Computed values

r²SCAN with semicore states run on a-InGaZnO4, O atom (bonded to 2 In and 1 Ga at 1.86 to 2.11 Å), non-defective cell, melt-quench realization 6 (remark: such values missed their lab check; a learned potential made the glass) finished: ¹⁷O quadrupole coupling constant (C_Q) = 5.88 MHz
PBEsol on HSE06 geometries run on diamond cubic Si (Fd-3m, No. 227), complex of a substitutional platinum impurity and a substitutional boron impurity (Pt_Si–B_Si), charge 0, spin 1/2, about C3v symmetry, nucleus: Si with 3 Si at 2.37 to 2.39 Å and 1 Pt at 2.38 Å, 3.9 Å from the atom with the most spin, mean of 3 alike (remark: the isotropic part lacks core polarization) finished: ²⁹Si isotropic hf coupling (Axx + Ayy + Azz)/3 = -16.0 MHz, anisotropic ²⁹Si hyperfine constant b (A∥ = a + 2b) = -2.31 MHz